Q: What does DFT-HSE06 give for LiAg3Pb4Te4F4 in I-42m?
A: The E_form is -1.15 eV per atom.

Task: estimate the DFT-r2SCAN result for Ni5S7O in Cm.
Answer: E_form -0.40 eV per atom